Simulation summary

Q: What does r2SCAN give for In substituting for Pb in Ba4ScPb3O12 (space group Im-3m) (1 in 6)?
A: The lattice constant a is 8.515 Å, the mean distance from the doped site to its 6 nearest neighbours is 2.138 Å and the change in volume per atom is -0.486 %.

Q: What does r²SCAN+rVV10 give for a sheet of CoTeBr (space group Pmmn) (2 layers)?
A: The net magnetic moment is 0.04 μB per atom.

Task: estimate the HSE06 result for the (110) surface plane of CdCa2Sb2 (space group Pnma) (7.7 Å thick film).
Answer: theoretical smallest direct gap 0.966 eV

Q: What does PBEsol give for the (100) surface plane of NiMnSrGe2 (space group I-4m2) (6.2 Å thick film)?
A: The mean distance to the nearest neighbour is 2.499 Å, the distance between the film's outermost nuclei is 4.262 Å and the shortest distance between two atoms is 2.270 Å.